Task: estimate the r²SCAN result for monoclinic Ca<sub>2</sub>AlSbO<sub>6</sub> (P2<sub>1</sub>/c, #14).
Answer: magnetic moment 0.00 μB/atom

Q: What does r²SCAN+rVV10 give for monoclinic NaBi<sub>3</sub>S<sub>5</sub> (C2/m, #12)?
A: The magnetic moment is 0.00 μB/atom.

Task: estimate the r²SCAN result for Li2MgHf6Zr3N12 (P-3m1).
Answer: magnetic moment 0.00 μB/atom

Task: estimate the r²SCANh result for Ni3MnO6 (P-1).
Answer: magnetic moment 0.10 μB/atom